[r²SCAN] intermetallic Sc₈Co₂Sn in C2/m, monoclinic: mean Bader effective charge QB of Sc = 1.13 e, mean Bader effective charge QB of Co = -3.26 e, mean Bader effective charge QB of Sn = -2.52 e
[r²SCAN] Sn (elemental tin) in Fm3̄m, cubic: mean Bader effective charge QB of Sn = 0.00 e
[r²SCAN] Ge₃O₄ in P4₂/mbc, tetragonal: mean Bader effective charge QB of Ge = 1.74 e, mean Bader effective charge QB of O = -1.31 e
[r²SCAN] LaAu3Al4 in P4/mmm: mean Bader effective charge QB of La = 1.65 e, mean Bader effective charge QB of Au = -2.87 e, mean Bader effective charge QB of Al = 1.74 e